Calculated properties

Compound; Space group; System; Theory; Remark; Result
Ti₂Au; I4/mmm; (001) facet, 22.3-Å-thick slab; DFT (r2SCAN); -; work function 4.2 eV
Sb2Se2Te; R3m; Ge substituting for Se (6-fold site), 1 in 14; rMS-RPBEl; doubtful: it includes the strain energy of another functional's geometry; substitution energy 1.6 eV
W₂GeSi₃; Immm; (010) facet, 4.0-Å-thick slab; SevenNet-l3i5 (machine-learned potential); -; surface energy 1.0 J/m2
Hg₅ZnSeTe₅; P1; antimony incorporated on the tellurium sublattice (Sb_Te) (site 4 of 5), 1 of 15 replaced; r2SCAN+SOC; doubtful: it includes the strain energy of another functional's geometry; substitution energy 0.9 eV
Ag₄SnBi; F-43m; indium incorporated on the bismuth sublattice (In_Bi), 1 of 4 replaced; r2SCAN+SOC; doubtful: it includes the strain energy of another functional's geometry; substitution energy -0.3 eV
YScGe₂; Pmc2₁; (010) facet, 11.1-Å-thick slab; DFT (r2SCAN); -; "mean distance to the nearest neighbour 2.718 Å; distance between the film's outermost nuclei 9.900 Å; shortest distance between two atoms 2.554 Å"
LaIrCoO6; P312; (11-20) surface, 7.6 Å film; r2SCAN+rVV10; doubtful: the run may have ended in a false, metastable or unconverged electronic or spin state; "density of states within about 0.2 eV of the Fermi level 0.244 states/eV per atom; spin polarisation near the Fermi level -90.21 %; largest spin moment on one atom 1.964 μB"
SrPdBi2O6; R3; Pt substituting for Pd, 1 in 4; DFT (r2SCAN); doubtful: the cells may differ in a second way, such as a distortion that only some of them made, so their differences needn't come from the stated change; substitution energy -0.7 eV
Cu₂Al; P-3m1; (11-20) facet, 8.2-Å-thick slab; PET-OMAD-S (machine-learned potential); -; surface energy 1.3 J/m2
RbGaPH; P3m1; (11-20) surface, 7.9 Å film; HISS; -; electron affinity 1.5 eV
Nb₄MnRuIr₆; C2/m; -; hybrid DFT (HSE06); -; "density of states within about 0.4 eV of the Fermi level 0.398 states/eV per atom; spin polarisation near the Fermi level -25.04 %; largest spin moment on one atom 3.950 μB"
Au₃AgSn₃; R-3; zinc incorporated on the silver sublattice (Zn_Ag), 1 of 4 replaced; hybrid DFT (HSE06); -; substitution energy 0.0 eV
BaScAuS₃; Cmcm; neutral missing sulfur atom (V_S) (3-fold site), 36-atom cell, chemical potentials of the pure elements; PET-OMAD-S+D3(BJ) (machine-learned potential); -; defect formation energy 2.4 eV
Sn3Ge2SiN8; Cm; neutral N vacancy (site 6 of 6), 28-atom cell; DFT (r2SCAN); -; "mean outward shift of the defect site's first shell of neighbours -0.030 Å; largest shift of a host atom 0.175 Å"
W₂STe₃; P-3m1; -; hybrid DFT (HSE06); -; "calculated widest gap near the Fermi level 0.452 eV; calculated gap between filled and empty levels 0.452 eV"
LaYO₃; Imma; -; hybrid DFT (HSE06); -; "calculated widest gap near the Fermi level 5.245 eV; calculated gap between filled and empty levels 5.245 eV"